compound	space group	case	theory	result
YCdIn2	P4/mmm	-	r2SCAN meta-GGA	theoretical band gap 0.00 eV
monoclinic ZrO2	P21/c	temperature: 300	DFT (PBEsol)	lattice thermal conductivity in its best direction at 300 K by the Boltzmann equation in PBEsol 11.34 W/(m K); lattice thermal conductivity in its worst direction at 300 K by the Boltzmann equation in PBEsol 8.42 W/(m K); ratio of the best direction's lattice thermal conductivity to the worst's at 300 K by the Boltzmann equation in PBEsol 1.35; mean lattice thermal conductivity with one isotope of each element at 300 K by the Boltzmann equation in PBEsol 10.19 W/(m K); mean width of the phonons, as a share of their frequency, in PBEsol at 300 K 1.6 %; free path beyond which half of the heat is carried at 300 K by the Boltzmann equation in PBEsol 24.2 nm